Computed values

According to DFT-PBE, the (001) monoclinic Ni3Se4 surface (5.3 Å thin film) has a density of states within about 0.2 eV of the Fermi energy of 0.826 states/eV per atom.

At the DFT-r2SCAN level, rhombohedral LaAlO3 shows a ΔE_f of -3.6 eV/atom. In experiments on it, the formation enthalpy is -1801.6 kJ/mol (perovskite, 298 K).

According to DFT-PBE, tetragonal ordered In0.6Ga0.4As (I-4m2) has a calculated band gap E_g of 0.0 eV.

According to DFT-PBE, neutral interstitial copper (Cu_{i}) in monoclinic CuP2 (P21/c) (P-rich limit, 24-atom supercell) has an E_form of 2.0 eV.

According to DFT-PBE, tetragonal Zr2CN (P4/mmm) (remark: doubtful: it includes the strain energy of another functional's geometry) has a ΔE_mix vs. Fm-3m ZrN and Fm-3m ZrC of -48.56 meV/atom.

At the PET-OMAD-S+D3(BJ) (machine-learned potential) level, a freestanding sheet of monoclinic ordered Cd0.5Mg0.5Cl2 (C2/m) (3 monolayers) shows a cleaving energy of 0.3 J/m^2.

At the DFT-PBEsol level, rhombohedral BiGaO3 (R32) shows a ΔE_f of -1.4 eV/atom.

At the SCAN level, neutral hydrogen in an interstitial position (H_{i}) in trigonal Si2CGe (P3m1) (supercell of 32 atoms) shows a density of states within about 0.4 eV of the Fermi energy of 0.130 states/eV per atom.

At the DFT-PBE level, the (110) orthorhombic ordered In0.25Al0.75 surface (Pmmm) (9.6 Å thin film) shows a mean distance to the closest neighbouring atom of 2.863 Å, a film thickness t from the outermost nuclear positions of 7.841 Å and a shortest nearest-neighbor distance of 2.736 Å.

At the DFT-PBEsol level, a neutral Sn-on-Ge antisite in Sn2GeSi (P-4m2) (under +0.5% of biaxial strain in the (001) plane, 32-atom cell, from the pure elements) shows an E_form of 0.1 eV.

At the DFT-r2SCAN level, alpha-GaPO4 shows a lattice parameter a of 4.905 Å, a unit cell dimension c of 11.08 Å, a mass per unit volume of 3.553 g cm⁻³, a mean distance to the closest neighbouring atom of 1.582 Å and an avg. distance from P to its 4 NNs of 1.535 Å. Experiment gives it a = 4.87, c = 11.05 Å (trigonal) and a density of 3.567 g/cm³ (trigonal).

At the DFT (LDA) level, a neutral missing selenium atom (v_{Se}) in a sheet of GaSe (supercell of 36 atoms) (remark: doubtful) shows a VBM depth below vacuum of 5.5 eV.

At the revPBE level, the (10-10) hcp Fe surface (P63/mmc) (12.8 Å thin film) (remark: doubtful) shows a density of states within about 0.2 eV of the Fermi energy of 1.744 states/eV per atom.

At the Stillinger-Weber (force field) level, the (110) zincblende CdS surface (F-43m) (18.8 Å thin film) shows a surface energy of 0.9 J/m^2.

At the DFT (LDA) level, a (10-10)-oriented slab of TaN (about 7 Å thick, with ruthenium in place of the outermost tantalum) shows a vacuum work function of 4.9 eV.

According to RPBE, the (11-20) surface of GaAlNP (P3m1) (5.3 Å film) has a VBM depth below vacuum of 5.2 eV.